Computed values

| Formula | Space group | Method | Formation enthalpy [eV/atom] |
|---|---|---|---|
| BaLaInO4 | P21 | r2SCAN | -2.79 |